First-principles data

Br6CsK2Tl in R3 by r²SCAN+rVV10 → energy separation ΔE to the next valence band 0.00 eV
C6H12O14P2Zn in P-1 by r²SCAN+rVV10 → energy separation ΔE to the next valence band 0.03 eV
BrHgInSe in P3m1 by r²SCAN+rVV10 → energy separation ΔE to the next valence band 0.67 eV
cubic sodium tungstate by DFT-r2SCAN → energy separation ΔE to the next valence band 0.00 eV